DFT results

Crystal & System & Theory & Remark & Result \\
\hline
aqueous cleavage of the Ge-F bond of [GeF5-F]²⁻ by OH⁻ & microsolvated by 3 additional H2O, c(etchant) = 1 mol/L, dissociative path & r2SCAN-D4/SMD//B3LYP-D4 & this method missed its lab check; no saddle was found, so a constrained structure stands in for it; continuum solvation is poor at so high a charge & Gibbs energy of the first transition state relative to the separated reactants (Ge-F breaks, 25 °C) 133.3 kJ/mol; Gibbs energy of the second transition state relative to the separated reactants (Ge-O forms and H transfer, 25 °C) 137.2 kJ/mol \\
aqueous cleavage of the Ge-O bond of Ge(OH)3-OSiH3 (a cluster model of SiGe's oxide) by acetic acid & plus 3 explicit H2O, etchant conc. 1 M, proceeding associatively & r2SCAN-D4/SMD//B3LYP-D4 & this method missed its lab check; in ωB97M-V/SMD it lies below a neighboring minimum, so is no barrier from that side & Gibbs energy of the first transition state relative to the separated reactants (Ge-O forms and H transfer, 25 °C) 23.6 kJ/mol \\
wet-etch step in which liquid water breaks the Si-H bond of the silicon model cluster Si(SiH3)2F-H & neat H₂O, associative path, 3 added explicit H₂O & r2SCAN-D4/SMD//B3LYP-D4 & this method missed its lab check; in ωB97M-V/SMD it lies below a neighboring minimum, so is no barrier from that side & Gibbs energy of the first transition state relative to the separated reactants (Si-O forms and 2 H transfers, 25 °C) 53.3 kJ/mol \\
Si-O bond breaking by OH⁻(aq) in SiO2 modeled as a SiF3-OSiH3 cluster & plus 3 explicit H2O, etchant conc. 1 M, proceeding associatively & DLPNO-CCSD(T)/CBS//B3LYP-D4 plus ωB97M-V/SMD solvation & this method missed its lab check; no saddle was found, so a constrained structure stands in for it; in ωB97M-V/SMD it lies below a neighboring minimum, so is no barrier from that side & Gibbs energy of the first transition state relative to the separated reactants (Si-O forms and H transfer, 25 °C) 36.2 kJ/mol \\
OH⁻ attack on Si(OSiH3)(SiH3)2–H (molecular model of native silicon oxide) in water with rupture of the Si–H bond & plus 3 explicit H2O, etchant conc. 1 M, proceeding associatively & ωB97M-V/C-PCM//B3LYP-D4 & this method missed its lab check; in ωB97M-V/SMD it lies below a neighboring minimum, so is no barrier from that side & Gibbs energy of the first transition state relative to the separated reactants (Si-O forms and H transfer, 25 °C) 30.9 kJ/mol \\
H3O⁺-promoted hydrolysis of the Si–Cl bond of SiH3-Cl in aqueous acid & plus 3 explicit H2O, etchant conc. 1 M, proceeding associatively & PBE0-D3(BJ)/SMD//B3LYP-D4 & this method missed its lab check; no saddle was found, so a constrained structure stands in for it; probably too high, as the hydronium must stay beside the bond & Gibbs energy of the first transition state relative to the separated reactants (Si-O forms, 25 °C) 51.9 kJ/mol \\
the aqueous cleavage of the Hf-O bond of Hf(OH)3-OHf(OH)3 (a cluster model of HfO2) by HF2⁻ & no further explicit waters, etchant at 1 mol/L, a path on which the metal first binds the new group & PBE0-D3(BJ)/SMD//B3LYP-D4 & this method missed its lab check; in ωB97M-V/SMD it lies below a neighboring minimum, so is no barrier from that side; includes the metal's uptake of water; the metal may hold too few waters; with so few waters the separated reactants lie too high, so the etchant seems too reactive; forms with a further bridge, which can be much lower, were left out & Gibbs energy of the first transition state relative to the separated reactants (Hf-F forms and H transfer, 25 °C) 5.1 kJ/mol \\
water-induced Si–Ge bond scission in aqueous SiH(GeH3)F-GeH3 (a molecular model of SiGe) & neat H₂O, associative path, 3 added explicit H₂O & ωB97M-V/C-PCM//B3LYP-D4 & this method missed its lab check; in ωB97M-V/SMD it lies below a neighboring minimum, so is no barrier from that side & Gibbs energy of the first transition state relative to the separated reactants (Si-O forms and 2 H transfers, 25 °C) 72.8 kJ/mol; Gibbs energy of the third transition state relative to the separated reactants (H transfer, 25 °C) 63.6 kJ/mol \\
aqueous cleavage of the Si-N bond of Si(SiH3)(NH2)2-NHSiH3 (a cluster model of silicon-rich nitride) by HF & plus 3 explicit H2O, etchant conc. 1 M, proceeding associatively & LC-ωPBE-D3(BJ)/SMD//B3LYP-D4 & this method missed its lab check; in ωB97M-V/SMD it lies below a neighboring minimum, so is no barrier from that side & Gibbs energy of the first transition state relative to the separated reactants (Si-F forms, 25 °C) 5.5 kJ/mol; Gibbs energy of the second transition state relative to the separated reactants (2 H transfers, 25 °C) -6.5 kJ/mol; Gibbs energy of the fourth transition state relative to the separated reactants (H transfer, 25 °C) -23.6 kJ/mol; Gibbs energy of the sixth transition state relative to the separated reactants (Si-N breaks, 25 °C) -15.5 kJ/mol \\
the aqueous cleavage of the Si-Br bond of SiH(SiH3)2-Br (a cluster model of silicon after a halogen's etch) by HF2⁻ & 3 further explicit waters, etchant at 1 mol/L, associative path & PBE0-D3(BJ)/SMD//B3LYP-D4 & this method missed its lab check; in ωB97M-V/SMD it lies below a neighboring minimum, so is no barrier from that side & Gibbs energy of the first transition state relative to the separated reactants (Si-F forms and H transfer, 25 °C) 25.3 kJ/mol \\
Si-Ge bond breaking by OH⁻(aq) in SiGe modeled as a Si(GeH3)F2-GeH3 cluster & plus 3 explicit H2O, etchant conc. 1 M, proceeding associatively & ωB97M-V/C-PCM//B3LYP-D4 & this method missed its lab check; in ωB97M-V/SMD it lies below a neighboring minimum, so is no barrier from that side & Gibbs energy of the first transition state relative to the separated reactants (Si-O forms and 2 H transfers, 25 °C) 33.2 kJ/mol \\
aqueous reaction of HCl with the Ga-silicate model cluster [Ga(OH)3-OSi(OH)3]⁻ to break the Ga-O bond & via initial addition of the incoming ligand to the metal, 1 M etchant as a preformed complex, 3 added explicit waters & r2SCAN-D4/SMD//B3LYP-D4 & this method missed its lab check; the vibrations don't confirm a saddle; includes the metal's uptake of water; the metal may hold too few waters; forms with a further bridge, which can be much lower, were left out & Gibbs energy of the first transition state relative to the separated reactants (Ga-Cl forms, 25 °C) -19.7 kJ/mol \\
oxidation of the Si–Si bond in the silicon cluster model SiHF2–SiH3 by aqueous peracetic acid & microsolvated by 3 additional H2O, c(etchant) = 1 mol/L, oxidation in multiple steps & PBE0-D3(BJ)/SMD//B3LYP-D4 & this method missed its lab check; in ωB97M-V/SMD it lies below a neighboring minimum, so is no barrier from that side & Gibbs energy of the first transition state relative to the separated reactants (Si-O forms and H transfer, 25 °C) 28.3 kJ/mol \\
aq. H2O2 oxidation of SiH2(OH)-GeH3 (Si-Ge bond, SiGe cluster model) & microsolvated by 3 additional H2O, c(etchant) = 1 mol/L, oxidation in multiple steps & ωB97M-V/SMD//B3LYP-D4 & this method missed its lab check; in ωB97M-V/SMD it lies below a neighboring minimum, so is no barrier from that side & Gibbs energy of the first transition state relative to the separated reactants (Si-O forms and 2 H transfers, 25 °C) 76.6 kJ/mol; Gibbs energy of the second transition state relative to the separated reactants (2 H transfers, 25 °C) 75.8 kJ/mol \\
aqueous cleavage of the Si-O bond of SiF2-O in the ring SiF2O(SiH2O)2 (a cluster model of strained SiO2) by acid hydrolysis with H3O⁺ & plus 3 explicit H2O, etchant conc. 1 M, proceeding associatively & r2SCAN-D4/SMD//B3LYP-D4 & this method missed its lab check; in ωB97M-V/SMD it lies below a neighboring minimum, so is no barrier from that side; probably too high, as the hydronium must stay beside the bond & Gibbs energy of the first transition state relative to the separated reactants (Si-O forms, 25 °C) 67.1 kJ/mol; Gibbs energy of the third transition state relative to the separated reactants (Si-O breaks and H transfer, 25 °C) 60.8 kJ/mol \\
water-induced Si–Ge bond scission in aqueous Si(SiH3)2(OH)-GeH3 (a molecular model of SiGe) & adduct-free direct route in pure H₂O, 3 explicit waters in addition to the reactants & ωB97M-V/C-PCM//B3LYP-D4 & this method missed its lab check; in ωB97M-V/SMD it lies below a neighboring minimum, so is no barrier from that side & Gibbs energy of the first transition state relative to the separated reactants (Si-O forms, Si-Ge breaks and H transfer, 25 °C) 78.5 kJ/mol; Gibbs energy of the second transition state relative to the separated reactants (H transfer, 25 °C) 72.3 kJ/mol \\
cleavage of the Ge-H bond in GeF3-H by aqueous F⁻ & plus 3 explicit H2O, etchant conc. 1 M, proceeding associatively & ωB97M-V/SMD//B3LYP-D4 & this method missed its lab check; no saddle was found, so a constrained structure stands in for it & Gibbs energy of the first transition state relative to the separated reactants (Ge-O forms and H transfer, 25 °C) 53.0 kJ/mol \\
Si-Si oxidation by H2O2(aq) at SiH2-Si (edge of H-passivated Si10 cage, Si(100) cluster model) & microsolvated by 3 additional H2O, c(etchant) = 1 mol/L, oxidation in multiple steps & ωB97M-V/SMD//B3LYP-D4 & this method missed its lab check; in ωB97M-V/SMD it lies below a neighboring minimum, so is no barrier from that side & Gibbs energy of the first transition state relative to the separated reactants (Si-O forms and 2 H transfers, 25 °C) 102.9 kJ/mol \\
Ge–Ge oxidation in Ge(GeH3)2F–GeH3 (Ge cluster model) by HO2⁻(aq) & microsolvated by 3 additional H2O, c(etchant) = 1 mol/L, oxidation in multiple steps & ωB97M-V/C-PCM//B3LYP-D4 & this method missed its lab check; no saddle was found, so a constrained structure stands in for it; in ωB97M-V/SMD it lies below a neighboring minimum, so is no barrier from that side & Gibbs energy of the first transition state relative to the separated reactants (Ge-O forms, 25 °C) 23.7 kJ/mol \\
aqueous cleavage of the P-O bond of [PH(O)2-OCH2CH3]⁻ by OH⁻ & plus 3 explicit H2O, etchant conc. 1 M, proceeding associatively & DLPNO-CCSD(T)/CBS//B3LYP-D4 plus ωB97M-V/SMD solvation & this method missed its lab check; in ωB97M-V/SMD it lies below a neighboring minimum, so is no barrier from that side; continuum solvation is poor at so high a charge & Gibbs energy of the first transition state relative to the separated reactants (P-O forms, 25 °C) 122.5 kJ/mol; Gibbs energy of the second transition state relative to the separated reactants (P-O breaks and H transfer, 25 °C) 122.5 kJ/mol \\
aqueous-phase scission of the silicon–germanium bond in SiH(GeH3)(SiH3)-GeH3 (a molecular model for SiGe) by HF & plus 3 explicit H2O, etchant conc. 1 M, proceeding associatively & PBE0-D3(BJ)/SMD//B3LYP-D4 & this method missed its lab check; in ωB97M-V/SMD it lies below a neighboring minimum, so is no barrier from that side & Gibbs energy of the first transition state relative to the separated reactants (Si-F forms and 2 H transfers, 25 °C) 78.0 kJ/mol; Gibbs energy of the third transition state relative to the separated reactants (H transfer, 25 °C) 96.4 kJ/mol \\
oxidation of the Si–H bond in the SiGe cluster model SiH(GeH3)F–H by HO2⁻ in water & microsolvated by 3 additional H2O, c(etchant) = 1 mol/L, oxidation in multiple steps & LC-ωPBE-D3(BJ)/SMD//B3LYP-D4 & this method missed its lab check; no saddle was found, so a constrained structure stands in for it; in ωB97M-V/SMD it lies below a neighboring minimum, so is no barrier from that side & Gibbs energy of the first transition state relative to the separated reactants (Si-O forms, 25 °C) 21.3 kJ/mol \\
aqueous cleavage of the Si-C bond of Si(OH)3-CH2Cl (a cluster model of a low-k film, as made or after a plasma) by water & neat H₂O, associative path, 3 added explicit H₂O & LC-ωPBE-D3(BJ)/SMD//B3LYP-D4 & this method missed its lab check; in ωB97M-V/SMD it lies below a neighboring minimum, so is no barrier from that side & Gibbs energy of the first transition state relative to the separated reactants (Si-O forms, 25 °C) 57.8 kJ/mol \\
the aqueous cleavage of the Si-H bond of Si(SiH3)(OH)2-H (a cluster model of silicon) by water & 3 further explicit waters, in pure water, associative path & LC-ωPBE-D3(BJ)/SMD//B3LYP-D4 & this method missed its lab check; in ωB97M-V/SMD it lies below a neighboring minimum, so is no barrier from that side & Gibbs energy of the first transition state relative to the separated reactants (Si-O forms and 2 H transfers, 25 °C) 89.7 kJ/mol \\
Ge wet-etch step modeled by Ge-Ge cleavage of the GeH(OH)2-GeH3 cluster with F⁻(aq) & plus 3 explicit H2O, etchant conc. 1 M, proceeding associatively & PBE0-D3(BJ)/SMD//B3LYP-D4 & this method missed its lab check; in ωB97M-V/SMD it lies below a neighboring minimum, so is no barrier from that side & Gibbs energy of the first transition state relative to the separated reactants (Ge-F forms, 25 °C) 44.6 kJ/mol \\
aq. HO2⁻ oxidation of SiF3-Si(SiH3)3 (Si-Si bond, Si cluster model) & microsolvated by 3 additional H2O, c(etchant) = 1 mol/L, oxidation in multiple steps & r2SCAN-D4/SMD//B3LYP-D4 & this method missed its lab check; no saddle was found, so a constrained structure stands in for it & Gibbs energy of the first transition state relative to the separated reactants (Si-O forms, 25 °C) 19.5 kJ/mol \\
the aqueous cleavage of the Si-O bond of SiF3-OSi(CH3)3 (a cluster model of a silylated oxide or low-k film) by HF2⁻ & 3 further explicit waters, etchant at 1 mol/L, associative path & ωB97M-V/C-PCM//B3LYP-D4 & this method missed its lab check; no saddle was found, so a constrained structure stands in for it & Gibbs energy of the first transition state relative to the separated reactants (Si-F forms, 25 °C) 41.9 kJ/mol \\
Si-O bond breaking by OH⁻(aq) in SiO2 modeled as a SiF3-OSi(OH)3 cluster & plus 3 explicit H2O, etchant conc. 1 M, proceeding associatively & ωB97M-V/C-PCM//B3LYP-D4 & this method missed its lab check; the vibrations don't confirm a saddle & Gibbs energy of the first transition state relative to the separated reactants (Si-O forms and H transfer, 25 °C) -22.8 kJ/mol \\
aqueous oxidation of the Si-Si bond of SiHF-Si on an edge of a ten-atom cage cut from silicon and capped with H, as on a (100) face (a cluster model of silicon) by peracetic acid & microsolvated by 3 additional H2O, c(etchant) = 1 mol/L, oxidation in multiple steps & r2SCAN-D4/SMD//B3LYP-D4 & this method missed its lab check; in ωB97M-V/SMD it lies below a neighboring minimum, so is no barrier from that side & Gibbs energy of the first transition state relative to the separated reactants (Si-O forms and H transfer, 25 °C) 26.8 kJ/mol \\
the aqueous cleavage of the Ge-Ge bond of Ge(GeH3)(OH)2-GeH3 (a cluster model of germanium) by water & 3 further explicit waters, in pure water, associative path & r2SCAN-D4/SMD//B3LYP-D4 & this method missed its lab check; in ωB97M-V/SMD it lies below a neighboring minimum, so is no barrier from that side & Gibbs energy of the first transition state relative to the separated reactants (Ge-O forms and H transfer, 25 °C) 82.0 kJ/mol; Gibbs energy of the third transition state relative to the separated reactants (2 H transfers, 25 °C) 114.0 kJ/mol \\
the aqueous oxidation of the Si-Ge bond of SiH2(GeH3)-GeH3 (a cluster model of SiGe) by H2O2 & 3 further explicit waters, etchant at 1 mol/L, multistep oxidation & LC-ωPBE-D3(BJ)/SMD//B3LYP-D4 & this method missed its lab check; in ωB97M-V/SMD it lies below a neighboring minimum, so is no barrier from that side & Gibbs energy of the first transition state relative to the separated reactants (Si-O forms and 2 H transfers, 25 °C) 105.9 kJ/mol \\
aqueous cleavage of the Ge-O bond of GeH2(GeH3)-OH (a cluster model of germanium) by H2O2 (keeping its O-O bond) & plus 3 explicit H2O, etchant conc. 1 M, proceeding associatively & PBE0-D3(BJ)/SMD//B3LYP-D4 & this method missed its lab check; in ωB97M-V/SMD it lies below a neighboring minimum, so is no barrier from that side & Gibbs energy of the first transition state relative to the separated reactants (Ge-O forms and 2 H transfers, 25 °C) 88.6 kJ/mol; Gibbs energy of the second transition state relative to the separated reactants (Ge-O breaks and 2 H transfers, 25 °C) 89.0 kJ/mol \\